We ran HSE06 on pyrite-type CdS2 (space group Pa-3) and found that its computed smallest direct gap is 2.50 eV.